PBE0-D3(BJ) run on gas-phase reaction Te(NiPr2)2 → Te(NiPr2) + NiPr2 finished: Te-N bond distance to the departing ligand in the reactant complex = 1.999 Å, total Wiberg-Mayer bond order to the leaving ligand = 0.88, k_rel (relaxed force constant) of the bond undergoing dissociation = 257 N/m, net Bader charge on the leaving group in the reactant = -0.47 e, bond snapping energy (electronic, unrelaxed fragments) = 185 kJ mol⁻¹
PBE0-D3(BJ) run on the gas-phase reaction TeH(NiPr2) → TeH + NiPr2 finished: Te-N bond distance to the departing ligand in the reactant complex = 2.009 Å, total Wiberg-Mayer bond order to the leaving ligand = 0.92, k_rel (relaxed force constant) of the bond undergoing dissociation = 265 N/m, net Bader charge on the leaving group in the reactant = -0.42 e, bond snapping energy (electronic, unrelaxed fragments) = 212 kJ mol⁻¹